According to r²SCAN+rVV10, AcK2PuSe4 (P2/m) has an effective mass of electrons along the crystallographic b axis of 2.9 m_0 and an electron effective mass at 9° from the normal to the bc plane of 47 m_0.
At the r²SCAN+rVV10 level, C6H14N2O10 (P-1) shows an electron mass 12° off the a-axis of 3.3 m_0, an effective mass of electrons at an angle of 15° to [01−1] of 7.4 m_0 and an effective mass of electrons at an angle of 13° to [011] of 17 m_0.
According to r²SCAN+rVV10, LaLiTe2 (Pmmn) has an electron effective mass m_e* along the a direction of 0.38 m_0, an effective mass of electrons along the crystallographic b axis of 0.45 m_0 and an electron effective mass along the c axis of 0.78 m_0.
According to r2SCAN, AgCa3O4 (Cmmm) has an effective mass of electrons along the crystallographic b axis of 2.5 m_0, an electron effective mass m_e* along the a direction of 3.5 m_0 and an electron effective mass along the c axis of 5.0 m_0.
At the r²SCAN+rVV10 level, LaMgInSe3 (Cmcm) shows an electron effective mass m_e* along the a direction of 0.39 m_0, an electron effective mass along the c axis of 1.0 m_0 and an effective mass of electrons along the crystallographic b axis of 1.5 m_0.
According to r²SCAN+rVV10, RbYSnCl6 (P312) has an effective mass of electrons in the (001) plane of 2.7 m_0 and an electron effective mass along the c axis of 3.1 m_0.
At the r²SCAN+rVV10 level, Cl2Cs5FO (Cmc2_1) shows an electron effective mass m_e* along the a direction of 0.42 m_0, an electron effective mass along the c axis of 0.43 m_0 and an effective mass of electrons along the crystallographic b axis of 0.44 m_0.
At the r2SCAN level, MoO6U (P2_1/c) shows an electron effective mass at 17° from the normal to the bc plane of 19 m_0 and an effective mass m_n* for electrons 17° away from the c axis of 28 m_0.
According to r²SCAN+U+rVV10, Br6Cu2K2Mn (C2/m) has an effective mass of electrons along the crystallographic b axis of 0.31 m_0, an effective mass m_n* for electrons 14° away from the c axis of 0.50 m_0 and an electron effective mass at 14° from the normal to the bc plane of 0.55 m_0.
At the r²SCAN+rVV10 level, BaS4Sb2 (P2_1/c) shows an effective mass of electrons along the crystallographic b axis of 0.94 m_0, an electron effective mass at 5° from the normal to the bc plane of 1.1 m_0 and an effective mass m_n* for electrons 5° away from the c axis of 1.6 m_0.
According to r2SCAN, B3Li3O9Pr2 (P2_1/c) has an effective mass of electrons at an angle of 18° to [101] of 2.9 m_0, an effective mass of electrons at an angle of 11° to [10−1] of 3.5 m_0 and an effective mass of electrons along the crystallographic b axis of 6.0 m_0.
At the r2SCAN level, F7LuZr (P2_1) shows an effective mass of electrons along the crystallographic b axis of 2.8 m_0 and an electron effective mass m_e* along the a direction of 3.0 m_0.